Simulation summary

Within DFT (r2SCAN), AgBSe2 (Cc) (remark: without LO-TO splitting) is found to have a highest zone-center phonon frequency of 803 cm-1. hexagonal HfAg<sub>2</sub> (P6/mmm, no. 191) was studied in PET-OMat-S (machine-learned potential) (remark: without LO-TO splitting), where its highest zone-center phonon frequency equals 173 cm-1.